Computed values

Within r²SCAN, tetragonal platinum(II) sulfide (space group P4_2/mmc) ((110) biaxial strain, ε = -2.4%) (remark: without LO-TO splitting) is found to have a highest optical phonon frequency at Γ of 493 1/cm.